DFT results

r²SCAN+U run on K3Fe(SO4)3 (R-3) finished: ΔEf = -1.92 eV/atom
r2SCAN run on Y₂PtSn₄ (#38) finished: ΔEf = -0.68 eV/atom
r²SCAN+U run on CrCmO₄ (#98) finished: ΔEf = -2.67 eV/atom
r2SCAN run on SrTcMnP2 (I-4m2) finished: ΔEf = -0.91 eV/atom
r²SCAN+rVV10 run on CaSb₂P (#99) finished: ΔEf = -0.55 eV/atom
r2SCAN run on SrCaMg₂In₄ (#166) finished: ΔEf = -0.37 eV/atom
r²SCAN+rVV10 run on Mg₂Ga₂SeS₄ (#164) finished: ΔEf = -1.16 eV/atom
r2SCAN run on Y₃Zn₂In₄ (#12) finished: ΔEf = -0.55 eV/atom
r2SCAN run on Ti₂PtGa (#123) finished: ΔEf = -0.77 eV/atom
r2SCAN run on Nb₂V₃B₆ (#65) finished: ΔEf = -0.81 eV/atom
r2SCAN run on CaMg₆ (#62) finished: ΔEf = -0.02 eV/atom
r2SCAN run on Y3NiPdCuAl3 (P-6) finished: ΔEf = -0.67 eV/atom
r2SCAN run on V₄Zn₅ (#139) finished: ΔEf = -0.08 eV/atom
r2SCAN run on BaAu₄Al₄ (#87) finished: ΔEf = -0.64 eV/atom
r2SCAN run on Y₃VPd₁₂ (#123) finished: ΔEf = -0.72 eV/atom
r2SCAN run on Cu₃O₂ (#166) finished: ΔEf = -0.49 eV/atom
r²SCAN+rVV10 run on silicon dibromide dichloride (SiBr₂Cl₂) (#15) finished: ΔEf = -1.19 eV/atom
r2SCAN run on FeCo₄Ni₄ (#139) finished: ΔEf = -0.02 eV/atom
r2SCAN run on BaCo₂In₃ (#63) finished: ΔEf = -0.14 eV/atom
r2SCAN run on Ba2Ca4N (I4/mmm) finished: ΔEf = -0.32 eV/atom
r2SCAN run on Ba₅Au₃ (#12) finished: ΔEf = -0.60 eV/atom
r2SCAN run on Li₄CuZnGa₂ (#115) finished: ΔEf = -0.29 eV/atom
r2SCAN run on Cu₃AgAl₂ (#15) finished: ΔEf = -0.11 eV/atom
r²SCAN+rVV10 run on Ca6As2PCl3 (C2/m) finished: ΔEf = -1.95 eV/atom